Calculated properties

Crystal & Space group & Case & expt. & Functional & Remark & Result \\
\hline
MnFe4Ni2Ga & Amm2 & - & - & DFT (PBEsol) & doubtful & net magnetic moment 0.71 μB per atom \\
Mg$_2$SiO$_4$ & Cmc2$_1$ & Ga$_{Mg}$ (6-fold site), 1-in-12 replacement & - & r2SCAN+rVV10 & - & net spin moment of the cell 1 μB; largest spin moment on one atom 0.239 μB \\
Zn$_2$Pt$_3$La$_2$ & P2$_1$/m & Li$_{Zn}$, 1-in-8 replacement & - & HSE06 hybrid DFT & - & density of states within about 0.4 eV of the Fermi level 0.404 states/eV per atom \\
Au4Ag3In2 & C2/m & (100) surface, 8.8 Å film & - & r2SCAN meta-GGA & doubtful & density of states within about 0.2 eV of the Fermi level 0.304 states/eV per atom \\
SnInI$_3$ & Cmcm & Cl$_{I}$ (site 2 of 2), 1-in-18 replacement & - & DFT (PBEsol) & - & calculated widest gap near the Fermi level 1.428 eV; calculated gap between filled and empty levels 1.428 eV \\
AgCsTeS$_3$(001) slab & P2$_1$/c & film thickness 8.2 Å & - & DFT (PBEsol) & - & surface energy 0.23 J/m² \\
Ti$_2$AlKO$_6$(110) slab & C2/c & film thickness 13.5 Å & - & r2SCAN meta-GGA & - & electron affinity 2.01 eV \\
AuPt & P6$_3$/mmc & - & - & r2SCAN meta-GGA & - & density of states within about 0.4 eV of the Fermi level 0.624 states/eV per atom \\
Ir$_2$CaB$_2$ & - & film with its surfaces parallel to the (010) planes, around 9 angstroms thick, outermost calcium swapped out for strontium & - & BLYP & - & calculated band gap 0.00 eV \\
NiLaGe & P6$_3$/mmc & - & - & DFT (PBEsol) & - & bulk modulus 95 GPa \\
RuLi$_4$H$_6$ & R$\bar{3}$c & Va$_{Ru}$[0], 44-atom supercell, referenced to the pure elements & - & AM05 & - & formation energy 5.94 eV \\
TiHf$_2$Se$_2$Te$_4$ & - & Br$_{Te}$ (next to 3 Hf) in a sheet, 1-in-12 replacement & - & PET-OMat-S (machine-learned potential) & - & substitution energy -0.96 eV \\
Ta2CSb2 & R-3m & sheet, 2 layers & - & rVV10 & doubtful & cleavage energy 0.43 J/m² \\
PtNi$_3$Ta$_4$Si$_4$ & P$\bar{4}$3m & - & - & mBEEF & - & formation energy -0.33 eV per atom \\
Nb7Au & P4/mmm & Ta substituting for Nb (site 3 of 3), 1 in 28 & - & HSE06 hybrid DFT & - & substitution energy -0.02 eV \\
La2Co4SiGeN2 & Amm2 & - & - & HSEsol & - & net magnetic moment 0.75 μB per atom \\
VTl$_2$Cl$_3$F$_3$ & Fmm2 & - & - & optB86b-vdW+U & - & largest spin moment on one atom 1.000 μB \\
Al$_2$Cu$_4$TiSc & P4/mmm & Hg$_{Al}$ (14-fold site), 1-in-8 replacement & - & r2SCAN meta-GGA & - & density of states within about 0.4 eV of the Fermi level 0.325 states/eV per atom \\
Ta2V3Co & R-3m & neutral Co-on-V antisite, 24-atom cell, from the pure elements & - & rev-vdW-DF2 & doubtful: it includes the strain energy of another functional's geometry & formation energy -0.27 eV \\
In$_3$PdRh$_2$Y$_3$(10$\bar{1}$0) slab & P$\bar{6}$2m & film thickness 6.5 Å & - & rev-vdW-DF2 & - & work function 3.47 eV \\
Zr4NiCu & I422 & neutral Ni vacancy, 24-atom cell, from the pure elements & - & HSE06 hybrid DFT & doubtful: it includes the strain energy of another functional's geometry & formation energy 1.77 eV \\
TiGeSe6 & P-1 & Y substituting for Ti, 1 in 4 & - & DFT-LDA & - & calculated widest gap near the Fermi level 0.237 eV; calculated gap between filled and empty levels 0.000 eV \\
TaSSe & - & Br substituting for S in a sheet, 1 in 12 & - & DFT (PBEsol) & doubtful & work function 5.58 eV \\
SrIrRh2Ga4 & R-3m & (10-10) surface, 4.8 Å film & - & r2SCAN meta-GGA & - & mean distance to the nearest neighbour 2.548 Å; distance between the film's outermost nuclei 5.312 Å; shortest distance between two atoms 2.415 Å \\
PbC$_4$O$_4$ & I4$_1$/amd & Va$_{C}$[0] (3-fold site), supercell size: 36 atoms & - & rev-vdW-DF2 & - & net spin moment of the cell 2 μB; largest spin moment on one atom 0.756 μB \\
ordered Ga$_{0.5}$Al$_{0.5}$As & Pm & As$_{i}$[0], supercell size: 48 atoms & - & evGW0@r2SCAN & - & calculated widest gap near the Fermi level 0.765 eV \\
HgNaCsTe$_2$ & C2/m & As$_{Te}$, 1-in-12 replacement & - & HSE06 hybrid DFT & - & lattice constant a 7.190 Å; lattice constant b 16.32 Å; lattice constant c 6.996 Å; mean distance from the doped site to its nearest neighbour 2.483 Å; change in volume per atom -0.690 % \\
AuCs$_2$H$_5$(100) slab & I4mm & film thickness 15.5 Å & - & DFT (PBEsol) & - & electron affinity 1.85 eV \\
NbTa$_2$P & - & film with its surfaces parallel to the (010) planes, with a thickness of about 14 Å, orientation given in the ordered crystal's own axes & - & HSE03 & - & density of states within about 0.2 eV of the Fermi level 0.558 states/eV per atom \\
ZrV2 & P63/mmc & (10-10) surface, 13.4 Å film & - & HSE12s & - & work function 3.54 eV \\
HfO$_2$ & Pca2$_1$ & - & HfO2 (phase not stated): band gap 6.0 eV (gate dielectric) & evGW@r2SCAN & - & calculated widest gap near the Fermi level 6.588 eV; calculated gap between filled and empty levels 6.588 eV \\
Co & - & (0001) film, about 10 Å thick & - & DFT (PBEsol) & - & work function 5.12 eV \\